DFT results

Q: What does r²SCAN+rVV10 give for ordered Mg0.75Hg0.25Se (space group P-43m, no. 215)?
A: The formation energy per atom is -1.14 eV/atom.

Q: What does Boltzmann equation in r²SCAN+rVV10 give for AgGaTeSe (space group I212121, no. 24)?
A: The off-diagonal fraction κ_OD/κ_L at room temperature (BTE, r2SCAN) is 20.31 %, the κ_L anisotropy (max/min) at room temperature from the r²SCAN phonon BTE is 1.11, the lowest principal lattice thermal conductivity at room temperature from the phonon Boltzmann equation with r2SCAN force constants is 0.58 W/(m K), the mean relative phonon linewidth at room temperature (BTE, r2SCAN) is 5.84 % and the mean phonon thermal conductivity κ_ph at room temperature calculated using r2SCAN with van der Waals corrections is 0.599 W/(m K).